First-principles data

With HSE06-D3(BJ)//r2SCAN+rVV10, we obtain for the reaction O-H* + MoO2Cl2 → O-MoO2Cl* + HCl at a full inhibitor layer of acetylacetone (enol) (bound by Hacac + OH* → C5H7O2* + H2O; 3.0 per nm²), less one molecule per cell, on m-ZrO2(-111) hydroxylated with 4.5 bridging OH nm⁻² (1.33 nm² surface unit cell) (remark: not checked against measurements; from a constrained structure, not a true saddle; the reference layer relaxed to a lower form) an apparent barrier (transition state vs. separated reactants) of -1.73 eV and an increase in TS energy caused by the inhibitor, relative to the uninhibited surface, each at its best site of 0.60 eV.
With HSE06 on r2SCAN geometries, we obtain for an O atom (bonded to 3 In and 1 Zn; 2.90 Å from the defect) at interstitial H (charge -1; as a hydroxyl; nearest metals Zn at 2.3 Å, Zn at 2.5 Å, In at 2.8 Å, In at 2.8 Å and Zn at 2.9 Å) in amorphous In-Ga-Zn-O (In:Ga:Zn = 3:1:2) (remark: such values missed their lab check; a learned potential made the glass; it may ionize in a larger cell; metals trap two of the electrons, and in HSE06 such forms are almost never as stable as charge +1; the sign means little, as η is near 1) a ¹⁷O quadrupolar coupling constant C_Q of 3.20 MHz.